Calculated properties

crystal; symmetry; case; theory; lowest direct bandgap relative to the fundamental bandgap (one-shot GW from r2SCAN) [eV]
Cs2TiBr6; Fm-3m; -; G0W0 from r2SCAN; 0.02
YAlF₆; No. 225; start: r²SCAN; G0W0 from r2SCAN; 0.00